{"compound": "monoclinic LaEuScZrO₆", "space_group": "P2₁", "system": "temperature: 2400", "method": "PET-OMat, by heating in classical dynamics", "first structural phase transition temperature (change in average-structure symmetry, MD with a universal MLIP) [K]": 1275}